## a-La–Hf–Zr–O (18.2 at.% La, 14.2 at.% Hf, 4 at.% Zr and 63.6 at.% O)
r²SCAN+rVV10 results
remark: a learned potential made the glass
material density: 7.354 g/cm³
Young modulus: 106 GPa
mean number of nearest neighbours around a cation: 6.55
mean bond length: 2.309 Å
ΔE_form: -3.75 eV per atom

## a-InSbTeSe (atomic ratio In:Sb:Te:Se = 17:12:63:8)
r²SCAN+rVV10 results
remark: a learned potential made the glass
material density: 5.755 g/cm³
Young modulus: 22.5 GPa
average CN: 2.95
mean bond length: 2.846 Å
ΔE_form: -0.140 eV per atom

## amorphous Si73Al27 oxynitride with 53% N
r²SCAN+rVV10 results
remark: a learned potential made the glass
material density: 2.881 g/cm³
Young modulus: 177 GPa
mean number of nearest neighbours around a cation: 4.10
mean bond length: 1.743 Å
ΔE_form: -1.95 eV per atom

## amorphous Si52P26La12Ca10 oxide
r²SCAN+rVV10 results
remark: a learned potential made the glass
material density: 2.950 g/cm³
Young modulus: 57.3 GPa
mean number of nearest neighbours around a cation: 4.58
mean bond length: 1.867 Å
ΔE_form: -2.95 eV per atom

## a-Al–Si–O (33.5 at.% Al, 5.4 at.% Si and 61.1 at.% O)
r²SCAN+rVV10 results
remark: a learned potential made the glass
material density: 3.098 g/cm³
Young modulus: 153 GPa
mean number of nearest neighbours around a cation: 4.59
mean bond length: 1.795 Å
ΔE_form: -3.17 eV per atom

## a-La–Al–Si–O–N (35.4 at.% La, 3.7 at.% Al, 2.5 at.% Si, 47.9 at.% O and 10.5 at.% N)
r²SCAN+rVV10 results
remark: a learned potential made the glass
material density: 6.001 g/cm³
Young modulus: 80.7 GPa
mean number of nearest neighbours around a cation: 5.91
mean bond length: 2.401 Å
ΔE_form: -3.19 eV per atom

## amorphous Si62Sr38 oxynitride with 19% N
r²SCAN+rVV10 results
remark: a learned potential made the glass
material density: 3.415 g/cm³
Young modulus: 81.7 GPa
mean number of nearest neighbours around a cation: 5.00
mean bond length: 2.135 Å
ΔE_form: -2.75 eV per atom

## a-SbSe (atomic ratio Sb:Se = 16:84)
r²SCAN+rVV10 results
remark: a learned potential made the glass
material density: 4.660 g/cm³
Young modulus: 14.7 GPa
average CN: 2.22
ΔE_form: -0.000226 eV per atom